Calculated properties

compound, space group, functional, reflectance (450 nm) [%], reflectance (550 nm) [%], reflectance (633 nm) [%], reflectance (650 nm) [%]
Nb2Ir9Cu, P4/mmm, r2SCAN, 66, 61, 62, 62